DFT results

Task: estimate the r²SCAN result for NiRh₂O₆ (P4₂/mnm, tetragonal).
Answer: volume 9.9 Å³/atom

Q: What does HSEsol give for Mg₈Cd₈Zn₁₅PtTe₃₂ (P4̄, tetragonal)?
A: The volume is 30.6 Å³/atom.

Q: What does r²SCAN give for Ni₉Zn₂Ga₇ (P3̄1m, trigonal)?
A: The volume is 11.9 Å³/atom.

Task: estimate the r²SCAN result for LiMnAl₂ (P4/mmm, tetragonal).
Answer: volume 14.5 Å³/atom

Q: What does r2SCAN+rVV10 give for LiAlSiTe₂Se₂ (C2, monoclinic)?
A: The volume is 27.8 Å³/atom.

Task: estimate the r2SCAN+rVV10 result for Mg₂RuCl₆ (R3̄, rhombohedral).
Answer: volume 21.1 Å³/atom

Q: What does r2SCAN+D4 give for Bi2NbO5Cl (P-1)?
A: The volume is 15.4 Å³/atom.

Q: What does r²SCAN give for TmMgAu2 (Fm-3m)?
A: The volume is 19.8 Å³/atom.

Q: What does r2SCAN+rVV10 give for RbGaTe₂ (I4/mcm, tetragonal)?
A: The volume is 33.5 Å³/atom.

Q: What does r2SCAN+rVV10 give for Ba4GeTe2 (I-42d)?
A: The volume is 39.1 Å³/atom.

Q: What does r²SCAN give for TiMnSi (P6̄2m, hexagonal)?
A: The volume is 14.3 Å³/atom.

Q: What does r2SCAN+rVV10 give for InBrCl₂ (Fddd, orthorhombic)?
A: The volume is 27.9 Å³/atom.